First-principles data

Within DFT-LDA, HfZrO4 (P-4m2) is found to have a theoretical largest eigenvalue gap in the neighborhood of the Fermi level of 4.138 eV and a theoretical HOMO-LUMO energy gap ΔE_HL of 4.138 eV.